1. Ge(100)-(2×1):H with H–Ge–Ge–H dimers, surface Ge atom (bonded to H and 2 Ge, and to O of the adsorbate; 0.1 Å above the adsorbate-free surface's top heavy atom; one of 2 alike) beside reacted O2 (inserted into a surface Ge-Ge bond), coverage 0.78 per nm²: HSE06 ΔSCF on r²SCAN+rVV10 geometries (remark: a 3p hole stands in for the 3d one; other products may be lower) Ge 3d5/2 binding energy (referenced to the vacuum level of the adsorbate-free surface, calibrated to one measured line) 34.41 eV, E_B(Ge 3d5/2) − E_B(substrate Ge 3d5/2) 0.70 eV